Computed values

## rhombohedral RhCs3Cl6 (R-3)
AM05 results
computed band gap: 1.78 eV

## rhombohedral carbon dioxide (R-3c), at 3 GPa
DSH results
computed band gap: 11.93 eV

## orthorhombic Ti7HfN8O4 (Imm2)
DD-PBE0 results
computed band gap: 1.63 eV

## NaAg2AlCl6 (R3)
DFT-LDA results
computed band gap: 2.65 eV

## monoclinic CaSr2Br6 (C2/m), -1.5% uniaxial strain along [001]
r²SCAN0 results
computed band gap: 6.48 eV

## orthorhombic Hg8SeTe7 (Pmm2), +2.4% biaxial strain in the (001) plane
HSEsol results
computed band gap: 0.00 eV

## monoclinic Hg3CuMg2O6 (C2/m)
PBEsol+U results
computed band gap: 1.16 eV

## tetragonal FeY2O4 (I4/mmm), at 6 GPa
BEEF-vdW results
computed band gap: 0.00 eV